Computed values

Q: What does HSE06 with spin–orbit coupling give for electrons in MgZnS2 (space group P-4m2)?
A: The S at carrier concentration 1e+18 cm⁻³ and T = 600 K is -398 μV/K, the S at carrier concentration 1e+19 cm⁻³ and T = 600 K is -208 μV/K and the S at carrier concentration 1e+20 cm⁻³ and T = 600 K is -68 μV/K.

Q: What does r²SCAN with spin–orbit coupling give for p-type transport in RbZn$_{4}$B$_{3}$O$_{9}$ (space group P2/c, no. 13)?
A: The S at carrier concentration 1e+18 cm⁻³ and T = 600 K is 779 μV/K, the S at carrier concentration 1e+19 cm⁻³ and T = 600 K is 580 μV/K, the S at carrier concentration 1e+20 cm⁻³ and T = 600 K is 382 μV/K and the S at carrier concentration 1e+21 cm⁻³ and T = 600 K is 177 μV/K.

Task: estimate the HSE06 with spin–orbit coupling result for p-type transport in K$_{2}$B$_{12}$H$_{12}$ (space group Fm$\bar{3}$, no. 202) (remark: The holes are so heavy that they may hop rather than move in bands, which the calculation assumes).
Answer: S at carrier concentration 1e+18 cm⁻³ and T = 600 K 930 μV/K, S at carrier concentration 1e+19 cm⁻³ and T = 600 K 732 μV/K, S at carrier concentration 1e+20 cm⁻³ and T = 600 K 534 μV/K and S at carrier concentration 1e+21 cm⁻³ and T = 600 K 336 μV/K

Task: estimate the r²SCAN with spin–orbit coupling result for p-type transport in CaO$_{2}$ (space group I4/mmm, no. 139).
Answer: S at carrier concentration 1e+18 cm⁻³ and T = 600 K 813 μV/K, S at carrier concentration 1e+19 cm⁻³ and T = 600 K 615 μV/K, S at carrier concentration 1e+20 cm⁻³ and T = 600 K 417 μV/K and S at carrier concentration 1e+21 cm⁻³ and T = 600 K 223 μV/K

Task: estimate the HSE06 with spin–orbit coupling result for holes in Ba2Cu2ZrS5 (space group C2/m).
Answer: S at carrier concentration 1e+18 cm⁻³ and T = 600 K 619 μV/K, S at carrier concentration 1e+19 cm⁻³ and T = 600 K 423 μV/K, S at carrier concentration 1e+20 cm⁻³ and T = 600 K 243 μV/K and S at carrier concentration 1e+21 cm⁻³ and T = 600 K 100 μV/K

Q: What does r²SCAN with spin–orbit coupling give for p-type transport in IrSbS$_{4}$ (space group C2/m, no. 12) (remark: The undoped crystal's own electrons and holes change the coefficient by 10 μV/K or more up to 10¹⁸ per cm³ at 900 K, and the second set's often at heavier doping and lower temperature too. Those values hang on the gap, and on giving electrons and holes the same relaxation time. r2SCAN usually makes a gap too narrow. HSE06 gives these bands a gap of 1.78 eV)?
A: The S at carrier concentration 1e+18 cm⁻³ and T = 600 K is 760 μV/K, the S at carrier concentration 1e+19 cm⁻³ and T = 600 K is 561 μV/K, the S at carrier concentration 1e+20 cm⁻³ and T = 600 K is 363 μV/K and the S at carrier concentration 1e+21 cm⁻³ and T = 600 K is 170 μV/K.

Q: What does HSE06 with spin–orbit coupling give for p-type transport in AlCs$_{3}$Ge$_{2}$O$_{7}$ (space group C2/c, no. 15) (remark: The holes are so heavy that they may hop rather than move in bands, which the calculation assumes)?
A: The S at carrier concentration 1e+18 cm⁻³ and T = 600 K is 817 μV/K, the S at carrier concentration 1e+19 cm⁻³ and T = 600 K is 619 μV/K, the S at carrier concentration 1e+20 cm⁻³ and T = 600 K is 420 μV/K and the S at carrier concentration 1e+21 cm⁻³ and T = 600 K is 220 μV/K.

Task: estimate the HSE06 with spin–orbit coupling result for electrons in BaAu2SiSe3S (space group P1).
Answer: S at carrier concentration 1e+18 cm⁻³ and T = 600 K -430 μV/K, S at carrier concentration 1e+19 cm⁻³ and T = 600 K -239 μV/K and S at carrier concentration 1e+20 cm⁻³ and T = 600 K -99 μV/K

Q: What does HSE06 with spin–orbit coupling give for p-type transport in Ga$_{2}$Ca$_{2}$GeO$_{7}$ (space group P2$_{1}$, no. 4) (remark: The holes are so heavy that they may hop rather than move in bands, which the calculation assumes)?
A: The S at carrier concentration 1e+18 cm⁻³ and T = 600 K is 783 μV/K, the S at carrier concentration 1e+19 cm⁻³ and T = 600 K is 585 μV/K, the S at carrier concentration 1e+20 cm⁻³ and T = 600 K is 387 μV/K and the S at carrier concentration 1e+21 cm⁻³ and T = 600 K is 196 μV/K.

Q: What does HSE06 with spin–orbit coupling give for p-type transport in AlLa$_{3}$O$_{6}$ (space group Cmc2$_{1}$, no. 36)?
A: The S at carrier concentration 1e+18 cm⁻³ and T = 600 K is 743 μV/K, the S at carrier concentration 1e+19 cm⁻³ and T = 600 K is 545 μV/K, the S at carrier concentration 1e+20 cm⁻³ and T = 600 K is 348 μV/K and the S at carrier concentration 1e+21 cm⁻³ and T = 600 K is 159 μV/K.

Task: estimate the r²SCAN with spin–orbit coupling result for holes in β-PbO (space group Pbcm).
Answer: S at carrier concentration 1e+18 cm⁻³ and T = 600 K 823 μV/K, S at carrier concentration 1e+19 cm⁻³ and T = 600 K 624 μV/K, S at carrier concentration 1e+20 cm⁻³ and T = 600 K 426 μV/K and S at carrier concentration 1e+21 cm⁻³ and T = 600 K 229 μV/K

Task: estimate the HSE06 with spin–orbit coupling result for conduction-band electrons in NaYPO$_{4}$F (space group C2/m, no. 12).
Answer: S at carrier concentration 1e+18 cm⁻³ and T = 600 K -500 μV/K, S at carrier concentration 1e+19 cm⁻³ and T = 600 K -304 μV/K and S at carrier concentration 1e+20 cm⁻³ and T = 600 K -133 μV/K

Q: What does r²SCAN with spin–orbit coupling give for p-type transport in β-WLa$_{2}$O$_{6}$ (remark: The holes are so heavy that they may hop rather than move in bands, which the calculation assumes)?
A: The S at carrier concentration 1e+18 cm⁻³ and T = 600 K is 781 μV/K, the S at carrier concentration 1e+19 cm⁻³ and T = 600 K is 583 μV/K, the S at carrier concentration 1e+20 cm⁻³ and T = 600 K is 384 μV/K and the S at carrier concentration 1e+21 cm⁻³ and T = 600 K is 186 μV/K.

Task: estimate the HSE06 with spin–orbit coupling result for p-type transport in VBiO$_{4}$ (space group Pbcn, no. 60).
Answer: S at carrier concentration 1e+18 cm⁻³ and T = 600 K 737 μV/K, S at carrier concentration 1e+19 cm⁻³ and T = 600 K 538 μV/K, S at carrier concentration 1e+20 cm⁻³ and T = 600 K 342 μV/K and S at carrier concentration 1e+21 cm⁻³ and T = 600 K 156 μV/K

Q: What does r²SCAN with spin–orbit coupling give for p-type transport in post-aragonite BaCO$_{3}$?
A: The S at carrier concentration 1e+18 cm⁻³ and T = 600 K is 758 μV/K, the S at carrier concentration 1e+19 cm⁻³ and T = 600 K is 560 μV/K, the S at carrier concentration 1e+20 cm⁻³ and T = 600 K is 363 μV/K and the S at carrier concentration 1e+21 cm⁻³ and T = 600 K is 179 μV/K.

Q: What does r²SCAN with spin–orbit coupling give for p-type transport in TaSr$_{2}$N$_{3}$ (space group C2/c, no. 15)?
A: The S at carrier concentration 1e+18 cm⁻³ and T = 600 K is 752 μV/K, the S at carrier concentration 1e+19 cm⁻³ and T = 600 K is 554 μV/K, the S at carrier concentration 1e+20 cm⁻³ and T = 600 K is 356 μV/K and the S at carrier concentration 1e+21 cm⁻³ and T = 600 K is 163 μV/K.